First-principles data

bare Ru(0001) versus amorphous Al2O3 with 7.2 OH per nm², initial uptake of bis(ethylcyclopentadienyl)ruthenium after the inhibitor butanal (100 Pa; a full layer wherever it stays), precursor at 10 Pa | transition-state theory on rev-vdW-DF2//r2SCAN+rVV10 (no better than guessing on published processes) (remark: this method missed its lab check on sticking probabilities; first steps on ideal surfaces, not a film's selectivity; one patch of a glass that a learned potential made; the slab has a lower form; this approach missed its lab check on selectivity; uptake on Al2O3 is rough; uptake on Ru(0001) is rough) | base-10 logarithm of the uptake rate on Ru(0001) relative to Al2O3 at 150 °C: 4.2 | base-10 logarithm of the uptake rate on Ru(0001) relative to Al2O3 at 250 °C: 3.5 | base-10 logarithm of the uptake rate on Ru(0001) relative to Al2O3 at 350 °C: 3.1